First-principles data

beta-Ga2O3, C_{O}–C_{O}, charge +1, spin 1/2, on the O site with 3 Ga at a mean 1.91 Å and the O site with 3 Ga at a mean 1.91 Å, about Ci symmetry, nucleus: O with 3 Ga at 1.81 to 1.95 Å, 3.36 Å from the atom with the most spin, mean of 2 alike / DD-PBE0 on HSE06 geometries / isotropic ¹⁷O hyperfine coupling a: -8.57 MHz / axial ¹⁷O hyperfine coupling b (A∥ = a + 2b): -2.80 MHz / quadrupole coupling eQVzz/h of ¹⁷O: 6.75 MHz / net spin on the atom (in its Voronoi cell): 0.015 electrons
alpha-quartz SiO2 (P3221), Zr_{Si}–Cu_{i}, charge +2, spin 1/2, about C1 symmetry, nucleus: O with 1 Si at 1.66 Å, 1 Cu at 1.88 Å and 1 Zr at 2.06 Å, 1.88 Å from the atom with the most spin / DD-PBE0 on HSE06 geometries / isotropic ¹⁷O hyperfine coupling a: -30.6 MHz / axial ¹⁷O hyperfine coupling b (A∥ = a + 2b): -9.48 MHz / quadrupole coupling eQVzz/h of ¹⁷O: 4.19 MHz / net spin on the atom (in its Voronoi cell): 0.046 electrons
alpha-Al2O3, N_{O}–Y_{Al}, charge 0, spin 1/2, about C1 symmetry, nucleus: O with 4 Al at 1.86 to 1.97 Å, 2.62 Å from the atom with the most spin / r2SCAN on HSE06 geometries (remark: in a test radical the isotropic part was over 25% off the all-electron value) / isotropic ¹⁷O hyperfine coupling a: -11.0 MHz / axial ¹⁷O hyperfine coupling b (A∥ = a + 2b): -6.74 MHz
A-type La2O3, Fe_{La}, charge +3, spin 2, about C1 symmetry, nucleus: O with 1 Fe at 1.71 Å and 3 La at 2.63 to 2.87 Å, 1.71 Å from the atom with the most spin / HSE06 (remark: this charge is never the stable one; a lower, rearranged state exists) / isotropic ¹⁷O hyperfine coupling a: -9.38 MHz / axial ¹⁷O hyperfine coupling b (A∥ = a + 2b): 8.93 MHz / quadrupole coupling eQVzz/h of ¹⁷O: -6.22 MHz / field-gradient asymmetry η: 0.42 / net spin on the atom (in its Voronoi cell): 0.130 electrons / net s spin on the atom (in its PAW sphere): 0.005 electrons
zircon-type HfSiO4, F_{O}–Y_{Hf}, charge +1, spin 1/2, about Cs symmetry, nucleus: O with 1 Si at 1.61 Å, 1 Y at 2.20 Å and 1 Hf at 2.23 Å, 2.98 Å from the atom with the most spin, mean of 2 alike / PBEsol on HSE06 geometries / isotropic ¹⁷O hyperfine coupling a: -1.89 MHz / axial ¹⁷O hyperfine coupling b (A∥ = a + 2b): -5.47 MHz / net spin on the atom (in its Voronoi cell): 0.035 electrons
C-type Y2O3, O_{i}–O_{i}, charge +1, spin 1/2, about C1 symmetry, nucleus: O with 1 O at 1.32 Å and 3 Y at 2.33 to 2.64 Å, 1.32 Å from the atom with the most spin / r2SCAN on HSE06 geometries (remark: in a test radical the isotropic part was over 25% off the all-electron value) / isotropic ¹⁷O hyperfine coupling a: -44.0 MHz / axial ¹⁷O hyperfine coupling b (A∥ = a + 2b): -61.3 MHz
ZrSiO4 (I41/amd), Y_{Zr}, charge +1, spin 1, about C1 symmetry, nucleus: O with 1 Si at 1.66 Å and 2 Zr at 2.13 to 2.81 Å, 5.08 Å from the atom with the most spin / DD-PBE0 on HSE06 geometries / isotropic ¹⁷O hyperfine coupling a: -27.9 MHz / axial ¹⁷O hyperfine coupling b (A∥ = a + 2b): -45.6 MHz / quadrupole coupling eQVzz/h of ¹⁷O: -9.70 MHz / net spin on the atom (in its Voronoi cell): 0.567 electrons
anatase (TiO2), vanadium atom occupying a Ti lattice site, charge 0, spin 1/2, about Cs symmetry, nucleus: O with 2 Ti at 1.88 to 1.90 Å and 1 V at 2.08 Å, 2.08 Å from the atom with the most spin / PBEsol on HSE06 geometries / isotropic ¹⁷O hyperfine coupling a: 1.17 MHz / axial ¹⁷O hyperfine coupling b (A∥ = a + 2b): -1.71 MHz / quadrupole coupling eQVzz/h of ¹⁷O: 1.00 MHz / net spin on the atom (in its Voronoi cell): 0.010 electrons